First-principles data

compound  case  functional  remark  result
AlEt3 adsorbed on Si(100)-(2×1), with one Cl on each dimer atom  coverage 0.85 per nm², reacted: split into AlC4H10Cl (with Cl from the surface, unbound) and C2H5 (on Si), 1 Al-C bond opened  RPBE-D3//r2SCAN+rVV10  not checked against measurements; counts from the monomer, though the vapour can be largely dimers; other products may be lower  ΔE_ads, reactive, from the gas phase (exothermic < 0) -1.47 eV
AlCl₃/β-Si₃N₄(0001) adsorption system, bare surface  coverage 0.67 per nm², reacted: split into Al (on N) and 3 × Cl (on Si), 3 Al-Cl bonds opened  rev-vdW-DF2//r2SCAN+rVV10  not checked against measurements; counts from the monomer, though the vapour can be largely dimers; the surface is metastable, as it has a lower form; other products may be lower  ΔE_ads, reactive, from the gas phase (exothermic < 0) -5.33 eV
SiMe2(NMe2)2 adsorbed on bare α-Al2O3(0001)  coverage 0.73 per nm², reacted: split into SiC4H12N (on Al and O) and C2H6N (on Al), 1 Si-N bond opened  rev-vdW-DF2//r2SCAN+rVV10  not checked against measurements; other products may be lower  ΔE_ads, reactive, from the gas phase (exothermic < 0) -2.40 eV
GaMe3 adsorbed on fluorinated bixbyite In2O3(111), with 3.4 bridging F per nm²  coverage 0.56 per nm², reacted: split into GaC2H6 (on O) and CH3 (on O), 1 Ga-C bond opened  r2SCAN+rVV10  not checked against measurements; electrons probably enter the slab's conduction band, so it's sensitive to the cell and method; other products may be lower  ΔE_ads, reactive, from the gas phase (exothermic < 0) -1.44 eV
H2S adsorbed on bare wurtzite ZnO(10-10)  coverage 0.75 per nm², reacted: split into SH (on Zn) and H (on O), 1 S-H bond opened  ωB97M-V//r2SCAN+rVV10  not checked against measurements  ΔE_ads, reactive, from the gas phase (exothermic < 0) -1.98 eV
adsorbed AsH₃ on bare Co(0001)  coverage 1.19 per nm², reacted: split into As (on Co) and 3 × H (on Co), 3 As-H bonds opened  rev-vdW-DF2  the same calculation in r2SCAN+rVV10 missed its lab check; other products may be lower  ΔE_ads, reactive, from the gas phase (exothermic < 0) -3.37 eV
WCl₆ adsorbed on OH-terminated amorphous HfO₂ (6.7 OH nm⁻²)  coverage 0.84 per nm², reacted: split into WCl5 (on Hf and O) and Cl (on Hf), 1 W-Cl bond opened  RPBE-D3//r2SCAN+rVV10  not checked against measurements; one small patch, and a learned potential made the glass; other products may be lower  ΔE_ads, reactive, from the gas phase (exothermic < 0) -2.54 eV
B2H6 adsorbed on bare β-Ga2O3(010)  coverage 0.73 per nm², reacted: split into B2H5 (on O) and H (on Ga), 1 B-H bond opened  r2SCAN+rVV10  not checked against measurements; the surface is metastable, as it has a lower form; other products may be lower  ΔE_ads, reactive, from the gas phase (exothermic < 0) -2.62 eV
HBr adsorbed on NH₂/NH₃-terminated GaN(0001), 3 NH₂ and 1 NH₃ per 4 top Ga atoms  coverage 0.95 per nm², reacted: split into Br (unbound) and H (on N), 1 Br-H bond opened  r2SCAN+rVV10  not checked against measurements; the slab has an unscreened polarization field  ΔE_ads, reactive, from the gas phase (exothermic < 0) -1.34 eV
atomic O adsorbed on α-cristobalite SiO2(101) with 4.9 OCH3 per nm²  coverage 0.61 per nm², reacted: OH (with H from the surface, on C)  rev-vdW-DF2//r2SCAN+rVV10  not checked against measurements  ΔE_ads, reactive, from the gas phase (exothermic < 0) -5.09 eV; reactive adsorption energy (against half a free O2 molecule) -2.01 eV
adsorbed SiH₄ on bare W(110)  coverage 0.88 per nm², reacted: split into SiH3 (on W) and H (on W), 1 Si-H bond opened  vdW-DF2  the same calculation in r2SCAN+rVV10 missed its lab check; other products may be lower  ΔE_ads, reactive, from the gas phase (exothermic < 0) -1.74 eV
hexafluoroacetylacetone (enol) adsorbed on bare rutile TiO2(110)  coverage 0.87 per nm², reacted: split into C5HO2F6 (on Ti) and H (on O), 1 O-H bond opened  HSE06-D3//r2SCAN+rVV10  not checked against measurements; depends on the slab's thickness; other products may be lower  ΔE_ads, reactive, from the gas phase (exothermic < 0) -2.22 eV
SiH3(NMe2) adsorbed on bare Cu2O(111)  coverage 0.81 per nm², reacted: split into SiC2H8N (on Cu and O) and H (on Cu), 1 Si-H bond opened  HSE06-D3//r2SCAN+rVV10  not checked against measurements; other products may be lower  ΔE_ads, reactive, from the gas phase (exothermic < 0) -2.82 eV
HfCl4 adsorbed on zinc-blende ZnS(110), with one H2S for each top Zn, a third of them split into SH and H  coverage 0.82 per nm², reacted: HfSH2Cl4 (with H2S from the surface, on S and Zn)  ωB97M-V//r2SCAN+rVV10  not checked against measurements; other products may be lower  ΔE_ads, reactive, from the gas phase (exothermic < 0) -1.46 eV
EtSH adsorbed on bare amorphous InGaZnO4  coverage 0.86 per nm², reacted: split into C2H5S (on Zn) and H (on O), 1 S-H bond opened  HSE06-D3//r2SCAN+rVV10  not checked against measurements; one small patch, and a learned potential made the glass; other products may be lower  ΔE_ads, reactive, from the gas phase (exothermic < 0) -2.34 eV
HCOOH on pristine cubic (bixbyite) Y₂O₃(111)  coverage 0.52 per nm², reacted: split into CHO2 (on Y) and H (on O), 1 O-H bond opened  ωB97M-V//r2SCAN+rVV10  other products may be lower  ΔE_ads, reactive, from the gas phase (exothermic < 0) -3.62 eV
SiHCl₃ adsorbate on a clean TiN(100) substrate  coverage 0.86 per nm², reacted: split into SiHCl2 (on Ti) and Cl (on Ti), 1 Si-Cl bond opened  rev-vdW-DF2  the same calculation in r2SCAN+rVV10 missed its lab check; other products may be lower  ΔE_ads, reactive, from the gas phase (exothermic < 0) -2.17 eV
SiCl4 adsorbed on bare tetragonal SrTiO3(001), TiO2-ended  coverage 0.83 per nm², reacted: split into SiCl2 (on O and Ti) and 2 × Cl (on Ti), 2 Si-Cl bonds opened  HSE06-D3//r2SCAN+rVV10  not checked against measurements; the real surface's reconstruction is left out; other products may be lower  ΔE_ads, reactive, from the gas phase (exothermic < 0) -3.80 eV
adsorption of SiH₄ on Ta-terminated θ-TaN(0001) (bare)  coverage 1.12 per nm², reacted: split into SiH3 (on Ta) and H (on Ta), 1 Si-H bond opened  RPBE  the same calculation in r2SCAN+rVV10 missed its lab check; the surface is metastable, as it has a lower form; other products may be lower  ΔE_ads, reactive, from the gas phase (exothermic < 0) -3.29 eV
BuPO3H2 adsorbed on bare β-Mo2N(001)  coverage 0.69 per nm², reacted: split into C4H10PO2 (on Mo) and OH (on Mo), 1 P-O bond opened  r2SCAN+rVV10  this method missed its lab check; the surface is metastable, as it has a lower form; other products may be lower  ΔE_ads, reactive, from the gas phase (exothermic < 0) -3.19 eV
Sn(NMe2)4 adsorbed on bare NiSi(010), in the setting Pnma, whose b is the shortest axis  coverage 0.44 per nm², reacted: split into SnC6H18N3 (on Ni and Si) and C2H6N (on Si), 1 Sn-N bond opened  r2SCAN+rVV10  not checked against measurements; the thin slab distorts; the surface is metastable, as it has a lower form; other products may be lower  ΔE_ads, reactive, from the gas phase (exothermic < 0) -5.66 eV
NF₃ adsorption on Ge(100)-2×1 with a single H on each atom of every dimer  coverage 0.78 per nm², reacted: split into NF2 (on Ge) and F (on Ge), 1 F-N bond opened  ωB97M-V//r2SCAN+rVV10  not checked against measurements; other products may be lower  ΔE_ads, reactive, from the gas phase (exothermic < 0) -2.25 eV
ClF₃ adsorbate on a clean MgO(100) substrate  coverage 0.71 per nm², reacted: split into F2Cl (on Mg) and F (on Mg), 1 Cl-F bond opened  rev-vdW-DF2//r2SCAN+rVV10  not checked against measurements; other products may be lower  ΔE_ads, reactive, from the gas phase (exothermic < 0) -1.65 eV
CO adsorbed on bare α-MoO3(010)  coverage 0.77 per nm², reacted: CO2 (with O from the surface, unbound)  HSE06-D3//r2SCAN+rVV10  other products may be lower  ΔE_ads, reactive, from the gas phase (exothermic < 0) -0.66 eV